First-principles data

OH-terminated amorphous HfO₂ (6.7 OH nm⁻²), reaction O-H* + GaCl3 → O-GaCl2* + HCl at a full inhibitor layer of aniline (bound by aniline + OH* → C6H6N* + H2O; 4.2 per nm²), cell footprint 1.19 nm² | optB88-vdW//r2SCAN+rVV10 (remark: not checked against measurements; one patch of a glass that a learned potential made) | transition-state energy (relative to the separated reactants): 0.42 eV | activation barrier (from the adsorbed state): 1.50 eV | shift of the transition-state energy by the inhibitor (inhibited less uninhibited surface, each at its best site): 1.51 eV | reaction energy (from the separated reactants to the adsorbed products): 0.36 eV | reaction energy (from the separated reactants to the separated products): -0.19 eV